First-principles data

Within r²SCAN, WVO5 in Pmn21 ((001) in-plane biaxial strain of -1.2%) is found to have an average volume per atom of 13 Å3/atom.